First-principles data

Within HSE06, Hf substituting for Ta (next to 4 Ir and 4 Mo) in Ta4Mo3Ir (space group Pmmm) (25% Hf) (remark: doubtful: the average over energy may be far from the value at the Fermi level itself, and can even change the other way) is found to have a D(E) averaged from about 0.4 eV below to about 0.4 eV above E_F of 0.503 states/eV per atom.

The Au_Zn defect (site 3 of 3) in Zn4CuPd3Sr2 (space group #115) (doped with 25% gold) was studied in HSE06, where its D(E) averaged from about 0.4 eV below to about 0.4 eV above E_F equals 0.280 states/eV per atom.

Within mBEEF, AuPd6Pt (space group #123) is found to have a D(E) averaged from about 0.4 eV below to about 0.4 eV above E_F of 1.489 states/eV per atom.

Within HSE06, Al substituting for Sn in Ba3LaSn2O9 (space group P-3m1) (1 in 4) is found to have a D(E) averaged from about 0.4 eV below to about 0.4 eV above E_F of 0.603 states/eV per atom.

Within PBEsol, the Va_V (q = 0) defect (next to 12 V and 2 Zn) in ZnV8 (space group #139) (27-atom supercell) is found to have a D(E) averaged from about 0.4 eV below to about 0.4 eV above E_F of 1.309 states/eV per atom.

Within PBEsol, the Rh_Co defect in Sn4CoMn (space group #12) (1 out of 4) is found to have a D(E) averaged from about 0.4 eV below to about 0.4 eV above E_F of 0.571 states/eV per atom, a total spin moment per cell of 0.087 μB and a maximum site-projected spin moment of 3.411 μB.

Within HSE06, Ag substituting for In (6-fold site) in Sr2In (space group P31m) (1 in 9) is found to have a D(E) averaged from about 0.4 eV below to about 0.4 eV above E_F of 0.767 states/eV per atom.

Mg2Sc3Ag (space group P4/mmm) was studied in HSE12, where its D(E) averaged from about 0.4 eV below to about 0.4 eV above E_F equals 0.580 states/eV per atom.

Sn3Co2La9 (space group #164) was studied in r²SCAN+rVV10, where its D(E) averaged from about 0.4 eV below to about 0.4 eV above E_F equals 0.808 states/eV per atom.

The Al_Rh (q = 0) defect in AlRhIrMg (space group #216) (32-atom supercell) was studied in PBEsol, where its D(E) averaged from about 0.4 eV below to about 0.4 eV above E_F equals 0.236 states/eV per atom.

Within PBEsol, Mn3Mo2CrFe6 (space group #71) is found to have a D(E) averaged from about 0.4 eV below to about 0.4 eV above E_F of 0.970 states/eV per atom, a spin polarization ratio near the Fermi energy of 39.98 %, an isotropic shear modulus μ (Hill approximation) of 94.46 GPa, a Hill-averaged Young's modulus of 251.6 GPa, a highest Γ-point phonon frequency of the simulation cell of 303.2 cm^-1 and a maximum site-projected spin moment of 2.460 μB.

Au4Sr2Ba2As3P (space group #5) was studied in r²SCAN, where its D(E) averaged from about 0.4 eV below to about 0.4 eV above E_F equals 0.187 states/eV per atom and its alloy formation enthalpy from the I-4m2 parent compounds BaSrAu2P2 and BaSrAu2As2 equals 1.283 meV per atom.